- siloxane-bridged bare (0001) termination of α-quartz SiO₂, C atom (in C3H8N; bonded to 3 H and N) of the adsorbed product of the step Hf(NEtMe)4 → Hf(NEtMe)3* + NEtMe*, adsorbed at a surface density of 0.70 × 10¹⁴ per cm²: PBEsol ΔSCF on r2SCAN+rVV10 geometries (remark: its lab check passed, but had no case like this; the product may have lower forms) C 1s core-level binding energy (CLBE, from the surface's pre-adsorption vacuum level, aligned to one measured peak) 291.52 eV
- HfZrO4 [P21], Pd on Zr's site, an ordered alloy: DD-RSH-CAM (remark: less sure for a partly filled d or f shell) transition level ε(+2/0) measured from the VBM 1.70 eV, transition level ε(+2/0) measured down from the CBM 5.02 eV, transition level ε(0/-1) measured from the VBM 2.37 eV, transition level ε(0/-1) measured down from the CBM 4.35 eV, transition level ε(-1/-2) measured from the VBM 2.93 eV, transition level ε(-1/-2) measured down from the CBM 3.79 eV